Calculated properties

Ca2La4Sb3O2 (I4/mmm) | r2SCAN+rVV10 | R at λ = 450 nm: 36 % | R at λ = 550 nm: 30 % | R at λ = 633 nm: 22 % | R at λ = 650 nm: 22 %
Sc3Pt2Zn (P-3m1) | r2SCAN meta-GGA | R at λ = 450 nm: 25 % | R at λ = 550 nm: 36 % | R at λ = 633 nm: 53 % | R at λ = 650 nm: 56 %
LaGaN (R-3m) | r2SCAN meta-GGA | R at λ = 450 nm: 45 % | R at λ = 550 nm: 40 % | R at λ = 633 nm: 37 % | R at λ = 650 nm: 36 %
SrMg3Ga2 (Immm) | r2SCAN meta-GGA | R at λ = 450 nm: 65 % | R at λ = 550 nm: 61 % | R at λ = 633 nm: 60 % | R at λ = 650 nm: 60 %